(100)-oriented RhPtIn4 surface in P4/mmm, No. 123, outermost layer half a layer of RhIn2, subsurface PtIn2 / r²SCAN / surface energy: 1.04 J/m²
(0001)-oriented ScCo3B2 surface in P6/mmm, No. 191, outermost layer half a layer of ScB2, subsurface 3 Co / r²SCAN / surface energy: 3.23 J/m²